DFT results

Q: What does DFT-PBEsol give for monoclinic NiAu<sub>2</sub> in C2/m (external pressure of 8 GPa)?
A: The density of states N(E) averaged over approximately E<sub>F</sub> ± 0.2 eV is 0.785 states/eV per atom, the spin polarization around the Fermi energy is -31.84 % and the largest on-site spin moment is 0.240 μB.

Q: What does rVV10 give for 1T-SiTe<sub>2</sub> in P-3m1?
A: The density of states N(E) averaged over approximately E<sub>F</sub> ± 0.2 eV is 0.537 states/eV per atom and the average band velocity magnitude at E<sub>F</sub> is 4.889 10⁵ m/s.